## Be3O2F2 in Cmc21
r²SCAN+rVV10 results
remark: without LO-TO splitting
highest Γ-point phonon frequency: 1034 cm⁻¹

## cubic perovskite EuHfO3
DFT-PBE results
formation energy per atom: -3.2 eV per atom

## CaFe2O4 in C2/c
r²SCAN+U results
largest atomic magnetic moment: 3.98 μ_B
spontaneous magnetization: 0.00 T
energy change from FM to the most stable non-FM ordering: -1 meV per magnetic atom
expt.: CaFe2O4 (Pnma): ordered moment = 4 μB (for Fe, 4.2 K)

## KNaBr2 in R-3m
DFT-PBE results
formation energy per atom: -1.7 eV per atom

## LiSeO3F in P1
DFT (r2SCAN) results
crystallographic density Dx: 2.38 g cm⁻³
formation energy with respect to competing phases: 76 meV/atom
cohesive energy: 3.59 eV per atom

## AgOCN in P21/m
optB86b-vdW results
crystallographic density Dx: 4.15 g cm⁻³
formation energy with respect to competing phases: 265 meV/atom
expt.: density = 4 g/cm³ (293 K)

## CsHoTe2 in I-42d
DFT-PBE results
remark: 4f moments left out
net magnetization: 0.0 μB/atom

## La3Mn2Si2H5 in I4/mmm
DFT (r2SCAN) results
crystallographic density Dx: 5.35 g cm⁻³
cohesive energy: 3.96 eV per atom
DOS at the Fermi level: 0.018 per eV per atom